DFT results

TASK on r²SCAN geometries gives hexagonal ZnO (P63mc) with Tl substituting for 6.25% of the Zn atoms (2.6×10²¹ cm⁻³) (neutral dopants in a periodic supercell, undoped r2SCAN lattice parameters, without SOC) (remark: not checked against measurements; its carriers are neither clearly free nor bound) a calculated band center of the majority-spin Tl s states within the gap relative to E_VBM of 1.82 eV, a calculated bottom of the majority-spin Tl s level in the gap above the valence band edge of 0.91 eV, a calculated maximum energy of the majority-spin Tl s-derived gap states above the VBM of 2.11 eV, a percent occupancy of the majority-spin Tl s level in the forbidden gap of 78 % and a fraction on the thallium atom of the majority-spin Tl s level in the gap of 35 %.